| Crystal | Space group | Theory | Energy separation between the spin-up and spin-down valence band maxima [eV] | Fully spin-polarised energy range at the bottom of the conduction band [eV] |
|---|---|---|---|---|
| C6H6Br2Cl2CuN4 | P21/c | r2SCAN+rVV10 | 0.18 | 2.76 |